Computed values

Ba<sub>3</sub>MoO<sub>6</sub> (C2/m); DFT (PBEsol) (remark: without LO-TO splitting); top optical phonon: 746 cm⁻¹
CaLaNiCu (Amm2), uniaxially strained by -4.5% along [001], zero transverse strain; DFT (PBEsol) (remark: without LO-TO splitting); top optical phonon: 195 cm⁻¹
PtZnAg<sub>2</sub> (P-6m2); SevenNet-0 (machine-learned potential) (remark: without LO-TO splitting); top optical phonon: 191 cm⁻¹
Hg<sub>2</sub>Zn<sub>3</sub>S<sub>4</sub>Se (R3m); DFT (PBEsol) (remark: without LO-TO splitting); top optical phonon: 331 cm⁻¹